Computed values

When the second transition state in the aqueous cleavage of the Si-N bond of SiF3-NHSiH3 (a cluster model of silicon nitride) by water (helped by NH4⁺) (3 further explicit waters, etchant at 1 mol/L, associative path; at this point: H transfer) is calculated with ωB97M-V/SMD//B3LYP-D4, the Si-N Wiberg bond order (bond to the leaving group) is 0.74, the intrinsic atomic orbital charge on the central Si is 1.97 e and the intrinsic atomic orbital charge on the leaving N is -1.18 e.

We ran LAK on r2SCAN geometries on an O atom (bonded to 2 In and 2 Zn; to 2 In and 1 Zn without the defect; 2.11 Å from the defect) at an O vacancy holding one H (charge -1; as H on metal; the missing O was bonded to 2 In and 1 Zn; nearest metals In at 1.9 Å, Zn at 2.1 Å, In at 2.2 Å, In at 3.2 Å and Zn at 3.6 Å) in amorphous indium-zinc oxide (1:1 In:Zn) (remark: such values missed their lab check; a learned potential made the glass; the structure isn't a minimum in HSE06; it may ionize in a larger cell; metals trap two of the electrons, and in HSE06 such forms are almost never as stable as charge +1) and found that its quadrupole coupling C_Q of ¹⁷O is -1.62 MHz.

When an O atom (in C5H13O2Si; bonded to C and Si; one of 2 alike) of the adsorbed product of the step Si-H* + Si(nPr)(OMe)3 → Si-Si(nPr)(OMe)2* + MeOH on H-terminated Si(100)-(2×1) (one H per dimer atom) (0.85 nm⁻² coverage) is calculated with PBEsol ΔSCF on r2SCAN+rVV10 geometries (remark: not checked against measurements; the product may have lower forms), the core-level O 1s binding-energy shift (relative to O bonded to C and Si in gaseous Si(nPr)(OMe)3) is -1.19 eV.

We ran r2SCAN+rVV10 on the reaction Hf(NMe2)4 → C8H23HfN4* + H* (by C-H scission; Hf(NMe2)4 = tetrakis(dimethylamido)hafnium) at a full inhibitor layer of butanethiol (bound by BuSH → C4H9S* + ½ H2; 6.1 per nm²), less one molecule per cell, on pristine Cu(111) (1.48 nm² periodic slab model) and found that its reacting C-H distance at the transition state is 2.22 Å, its reacting H-Cu distance at the transition state is 1.61 Å and its reacting C-Cu distance at the transition state is 3.61 Å.

We ran HISS on an O vacancy with 2 of its neighboring O swapped for 2 N, near the a-HfO2/a-InGa3Zn2O8 interface (in the amorphous InGa3Zn2O8, 0.7 Å away from interface 1) (remark: one site in one model; a metastable level in HSE06; the glass itself may hold the carrier; the defect moves or rebonds away from this site; includes a wider rearrangement of the stack; the same calculation in HSE06 missed its lab check) and found that its transition level above valence band of amorphous InGa3Zn2O8 (+2/+1) is 3.07 eV.

We ran GGA-PBEsol on the band of the Si-O stretch of OH bonded to Si (mixed with the motion of the slab's own bonds; bend of OH bonded to Si; 2 modes per cell) at the reacting site after the step O-H* + SiH2I2 → O-SiH2I* + HI on low-cristobalite SiO2(101) (single-silanol coverage: 4.9 nm⁻²) (slab model with a cell area of 1.6 nm²) (remark: the product may have lower forms) and found that its mean length of the stretching bonds is 1.635 Å.

We ran optB88-vdW//rev-vdW-DF2 on HCl on Si-terminated RhSi(011) in the MnP structure, indexed with b < a < c (remark: the same calculation in rev-vdW-DF2 missed its lab check on binding energies) and found that its harmonic free energy of adsorption at 10 Pa (200 °C) is 0.59 eV, its harmonic free energy of adsorption at 10 Pa (300 °C) is 0.79 eV and its harmonic free energy of adsorption at 10 Pa (400 °C) is 0.98 eV.

When dissociative electron ionisation of an isolated TiF4(NH3) molecule into TiF4⁺, neutral NH3 and 2 outgoing electrons is calculated with r2SCAN-D4//ωB97X-D3(BJ) (remark: not checked against measurements), the thermochemical threshold energy at 0 K is 15.08 eV.

We ran HSE06//r2SCAN+rVV10 on initially bare Si0.5Ge0.5(100), with buckled dimers (p(2×2)), after adsorbing 3.3 F per nm² (in-plane supercell area: 1.23 nm2) (remark: one random arrangement of the alloy; r2SCAN+rVV10 missed its lab check on level shifts) and found that its shift of the vacuum level from the unmodified surface (against the potential deep in the slab) is 0.76 eV.

When aqueous-phase scission of the silicon–oxygen bond in Si(OH)2F-OSiH3 (a molecular model for SiO2) by the H2F3⁻ ion (extra explicit waters: 3, etchant: 1 M, mechanism: associative) is calculated with ωB97M-V/SMD//B3LYP-D4 (remark: this method missed its lab check), the Gibbs energy of the reactant complex relative to the separated reactants (25 °C) is 16.3 kJ/mol, the Gibbs energy of the first transition state relative to the separated reactants (Si-F forms, 25 °C) is 31.8 kJ/mol, the Gibbs energy of the intermediate relative to the separated reactants (adduct, 25 °C) is 5.2 kJ/mol, the Gibbs energy of the second transition state relative to the separated reactants (Si-O breaks and 2 H transfers, 25 °C) is 28.8 kJ/mol and the Gibbs energy of the product complex relative to the separated reactants (25 °C) is 7.4 kJ/mol.

When a Ga atom (bonded to 6 O; to 5 O without the defect; 2.41 Å from the defect) at interstitial H (charge -1; as a hydroxyl; nearest metals Ga at 2.4 Å, Ga at 2.5 Å, Zn at 2.5 Å, Ga at 2.6 Å and In at 2.7 Å) in amorphous InGaZnO4 cooled from the melt at 3 K/ps is calculated with r2SCAN meta-GGA (remark: such values missed their lab check; a learned potential made the glass; metals trap two of the electrons, and in HSE06 such forms are almost never as stable as charge +1; includes a lasting rearrangement of the glass), the quadrupole coupling C_Q of ⁷¹Ga is 17.1 MHz and the field-gradient asymmetry η is 0.80.

When a proton bound to O at the 180° domain wall on (11-20) in R3c LiTaO3 (on the Y wall with the defect in charge state +1 at (0.25, 0.625, 0.875) of the paraelectric parent's rhombohedral cell, one defect every 81 Å² of wall) is calculated with r2SCAN+rVV10, the shortest bond of H (at its best place at the wall) is 0.99 Å, the Bader charge of H (at its best place at the wall) is 0.62 e, the shortest bond of H (in its preferred domain) is 0.99 Å and the Bader charge of H (in its preferred domain) is 0.60 e.

We ran a collision-limit estimate on PBE0-D3(BJ) with Lindemann falloff on the gas-phase reaction CH3C(CH3)NH → CH3C(CH3)N + H (remark: not checked against measurements) and found that its log10 of an upper bound on the rate constant in s⁻¹ (300 °C, in 100 Pa of N2) is -16.6.

When Si–O bond cleavage in Si(OH)3-OPO(OH)2 (a cluster model of phosphosilicate glass) by H3PO4 in aqueous solution (extra explicit waters: 3, etchant: 1 M, mechanism: associative) is calculated with r2SCAN-D4/SMD//B3LYP-D4 (remark: this method missed its lab check; the change with temperature is unreliable), the log10 of the Eyring rate per bond in s⁻¹ (80 °C, 1 mol/L of etchant) is 7.9 and the log10 of the Eyring rate per bond in s⁻¹ (160 °C, 1 mol/L of etchant) is 7.6.

When the gas-phase dissociative electron attachment e⁻ + LuF → Lu + F⁻ is calculated with r2SCAN-D4//ωB97X-D3(BJ) (remark: not checked against measurements; includes a large, rough spin-orbit shift; an atom's spin-orbit lowering may be too small), the thermochemical threshold energy at 0 K is 3.93 eV.

When a wurtzite Al0.75Sc0.25N(0001) film sandwiched between N-terminated ZrN(111) electrodes under short-circuit conditions (rock-salt ZrN contacts strained to fit a film 8 cation layers thick, ordered alloy with the less common cation in zigzag chains, single polarization domain) is calculated with LDA on r2SCAN+rVV10 geometries (remark: the same calculation in HSE06 missed its lab check; an electrode reconstructed; an interface reacted), the electron barrier (interface that the polarization points away from) is 2.61 eV, the electron barrier (interface that the polarization points toward) is 2.11 eV, the hole barrier (interface that the polarization points away from) is 0.71 eV and the hole barrier (interface that the polarization points toward) is 1.22 eV.

We ran r2SCAN-D4//ωB97X-D3(BJ) on the gas-phase dissociative ionization e⁻ + TaCl3(OtBu) → TaCl2(OtBu) + Cl⁺ + 2 e⁻ (remark: not checked against measurements) and found that its thermochemical threshold energy at 0 K is 17.46 eV.

When the reaction 1/2 Cl2(g) → Cl(surface) on initially unpassivated TiN(100) with chlorine adsorbed to an areal density of 8.4 atoms/nm² (in-plane supercell area: 0.71 nm2) is calculated with RPBE//r2SCAN+rVV10 (remark: not checked against measurements), the mean reaction energy (from zero up to this coverage) is -1.63 eV and the mean reaction energy (from 5.6 per nm² up to this coverage) is -0.91 eV.

We ran r2SCAN+rVV10 on atomic H on the AlN(0001) surface with its top Al atoms 75% NH2-capped and 25% NH3-capped (adsorbate density 1.00 nm^-2) (remark: the program warned about an electronic state; a self-trapped state could be lower; the gap nearly closes, so it's sensitive to the cell and method; the slab has an unscreened polarization field) and found that its nonlocal dispersion term of the adsorption energy is -0.14 eV, its zero-point energy change on adsorption is 0.33 eV and its highest harmonic wavenumber of the adsorbate is 2826 cm-1.

When the fragmentation of an isolated TaO(NH2)2 molecule into TaO(NH2)⁻ and NH2 upon electron attachment is calculated with PBE0-D3(BJ)//ωB97X-D3(BJ) (remark: not checked against measurements), the thermochemical threshold energy at 0 K is 3.66 eV.

We ran optB88-vdW//rev-vdW-DF2 on the reaction Mo(C6H6)(CO)3(g) + O3(g) → Mo(s) + C6H6(g) + 3 CO2(g) (remark: this method missed its lab check, putting depositions too far uphill) and found that its electronic reaction energy is -8.52 eV, its reaction free energy with each gas at 1 bar (200 °C) is -9.59 eV, its reaction free energy with each gas at 1 bar (300 °C) is -9.82 eV and its reaction free energy with each gas at 1 bar (400 °C) is -10.05 eV.

We ran PBE0-D3(BJ) on r2SCAN+rVV10 geometries on the reaction Si-O + HF → Si-F + H-O of one molecule with one Si-O bond in amorphous organosilica (SiCOH) with a quarter of its siloxane linkages replaced by Si-CH2-Si (represented by Si32C16O48H32) (at one Si–O–Si linkage of 127°, 1.62 Å breaking bond selected for a low-energy saddle point, target Si bonded to 3 O and 1 C, leaving O to 2 Si) (remark: not checked against measurements; the glass is a bond-switching model) and found that its energy of the molecule beside the bond before it reacts (relative to the free gas and the empty glass) is -0.52 eV.

We ran ωB97X-D3(BJ) on the gas-phase reaction MoO2Br2 + SiH3NHSiH3 → MoO(N(SiH3)2)(OH)Br2 (second reactant: a molecular model of an imide bridge; surface modeled: silicon nitride) and found that its activation entropy at 298 K and 1 bar (from separated reactants, singlet path) is -194.4 J/(mol K) and its zero-point contribution to the activation enthalpy (from separated reactants, singlet path) is -4.9 kJ/mol.

When Si2H6* → 2 SiH3* on Cl-precovered Rh(111) (6.0 Cl/nm²) (periodic surface cell of 1.01 square nanometres) is calculated with optB88-vdW//rev-vdW-DF2 (remark: not checked against measurements; it may split as it lands; a bond is so stretched that an adsorbate may be little more than its pieces; an adsorbed state may be short-lived), the reaction energy (each species adsorbed separately) is -2.84 eV.

We ran ωB97M-V/SMD//B3LYP-D4 on the third transition state in the aqueous cleavage of the B-N bond of B(OH)2-NHB(NH2)2 (a cluster model of boron nitride) by acid hydrolysis with H3O⁺ (3 further explicit waters, etchant at 1 mol/L, associative path; at this point: B-N breaks) and found that its B-N Wiberg bond order (bond to the leaving group) is 0.34, its intrinsic atomic orbital charge on the central B is 0.90 e and its intrinsic atomic orbital charge on the leaving N is -0.77 e.

We ran LDA on r2SCAN+rVV10 geometries on a free-standing (001) film of 6 cation layers cut from polar orthorhombic (Pca21) Hf0.5Zr0.5O2 (polar axis c, Hf and Zr in alternate planes, with 1 × (F⁻ added on the positive face and O replaced by F on the negative face) per 26 Å² cell) (remark: not checked against measurements) and found that its surface energy (mean of both faces, relative to the crystal and free HF and H2O at 0 K) is 1.17 J/m2, its energy relative to the bulk monoclinic (P21/c) phase and free HF and H2O at 0 K is 365.5 meV per cation, its energy of the crystal that it was cut from relative to the bulk monoclinic (P21/c) phase is 43.9 meV per cation and its vacuum level at the polarization's positive face minus that at its negative face is -0.90 eV.

We ran HISS on an N dangling bond (back-bonded to two Si atoms) with added H near the Si3N4/Si(001) interface (in the amorphous Si3N4, 0.4 Å away from interface 1) (remark: one site in one model; shallow levels aren't counted; a lower structure may be missing) and found that its stable charge across the gap of Si is 0.00 e.

We ran r2SCAN+rVV10 + harmonic transition-state theory on rescaled rev-vdW-DF2 geometries and vibrations on inward hopping of F at the Si termination of CoSi2(111) (weakest-bound of 2 F adatoms per supercell (4.0 atoms/nm²), from its preferred subsurface site in the top 2.58 Å to its preferred site 2.58 to 5.16 Å below the surface, others still adsorbed) (remark: not checked against measurements; the thin clean slab is slightly more stable with its upper planes slid; metastable, as a structure with a displaced host atom lies lower; a whole plane shifted sideways, so it may depend on the slab's size; a lower minimum on the outer side makes the barrier from there higher; the saddle leads to a state with a displaced host atom) and found that its log10 of the rate constant in s⁻¹ (200 °C) is 5.6, its log10 of the rate constant in s⁻¹ (300 °C) is 6.8 and its log10 of the rate constant in s⁻¹ (400 °C) is 7.7.

When the dissociative attachment process e + CoF2Cl → Cl + CoF2⁻ in the gas phase is calculated with r2SCAN-D4//ωB97X-D3(BJ) (remark: not checked against measurements), the thermochemical threshold energy at 0 K is 0.62 eV.

We ran HSE06 on r2SCAN+rVV10 geometries on monoclinic HfO2, space group P21/c (on a (001) polar-phase template at -2% epitaxial strain, each phase in its own minimum-energy orientation) (remark: not checked against measurements) and found that its highest filled level relative to the polar Pca21 film's (aligned at the anions) is -0.10 eV and its lowest empty level relative to the polar Pca21 film's (aligned at the anions) is -0.44 eV.

We ran rev-vdW-DF2 on CH3OH/γ-TiAl(110) (Al-terminated) and found that its shortest bond from adsorbate O to surface Al is 2.04 Å, its longest C-H bond length within the adsorbate is 1.10 Å, its C-O bond length within the adsorbate is 1.46 Å and its O-H bond length within the adsorbate is 0.99 Å.

We ran r2SCAN ΔSCF on r2SCAN+rVV10 geometries on a C atom (bonded to H, 2 C and Hf; one of 5 alike) of intact adsorbed HfCp(NMe2)3 on bare W(110) surface (0.88 nm⁻² coverage) (remark: not checked against measurements) and found that its initial-state part of the C 1s shift (relative to C bonded to H, 2 C and Hf in gaseous HfCp(NMe2)3, after adding the adsorbate-free surface's work function) is 1.89 eV.